Calculated properties

Formula & Space group & Case & Theory & Remark & Result & lab value \\
\hline
tetragonal Co$_2$AuS$_4$ & I4$_1$/amd & Cu$_\text{Au}$, 1/4 substitution & r²SCAN & - & electronic DOS in a window of about ±0.4 eV centered on the Fermi energy 0.433 states/eV per atom & - \\
SnCd2HgSe4 & I-4 & - & HLE16 & - & directional harmonic mean hole mass ⟨1/m$_h$*⟩⁻¹ 1.128 m_0 & - \\
rhombohedral K$_3$AuSe$_2$ & R$\bar{3}$c & neutral Se$_\text{i}$, 24-atom host supercell & HSE & - & maximum host-atom displacement 0.766 angstrom & - \\
Pd2NiSb6 & P-31m & - & MACE-MPA-0 (machine-learned potential) & without LO-TO splitting & highest Γ-point phonon frequency 195 cm^-1 & - \\
Cu3Au-type CrPt$_3$ & - & - & GGA-PBEsol & - & net spin moment 0.66 μB/atom & saturation moment per atom = 0.545 μB (Cu3Au type, 0 K, ordered state) \\
tetragonal Nb$_2$W & I4/mmm & (001) face, film 19.4 angstroms in thickness & HSE & doubtful: it includes the strain energy of another functional's geometry & E$_{surf}$ 2.61 J m⁻² & - \\
Sc5HfN6 & C2/m & (010) surface, 14.2 Å film & r²SCAN+SOC & - & electronic DOS in a window of about ±0.2 eV centered on the Fermi energy 0.184 states/eV per atom & - \\
tetragonal Mg$_4$Ag$_5$Bi & P4/mmm & (110) face, film 9.5 angstroms in thickness & r²SCAN+D4+SOC & - & electronic DOS in a window of about ±0.2 eV centered on the Fermi energy 0.301 states/eV per atom & - \\